Computed values

gas-phase reaction CH3NHCH2CH2N(CH3)CH3 → CH3NHCHCH2 + HN(CH3)2 / optB88-vdW//PBE0-D3(BJ) (remark: the same calculation in ωB97M-V missed its lab check on main-group barriers) / ΔH‡ at 298 K for one step: 241.6 kJ/mol
pristine surface of amorphous Al2O3, surface O atom (bonded to 2 Al, and to Hf of the adsorbate; 0.2 Å above the adsorbate-free surface's top heavy atom; one of 2 alike) beside intact adsorbed HfCl4, coverage 0.90 per nm² / r2SCAN ΔSCF on r2SCAN+rVV10 geometries (remark: its lab check passed, but had no case like this; one small patch, and a learned potential made the glass; at best metastable, as a reacted form is lower) / BE(O 1s) relative to E_vac of the surface prior to adsorption (single-line experimental calibration): 536.77 eV / O 1s binding energy shift relative to the substrate peak: -0.10 eV / ΔBE_initial(O 1s) vs. substrate peak: 0.21 eV / final-state term of ΔE_B(O 1s) relative to the substrate peak: -0.31 eV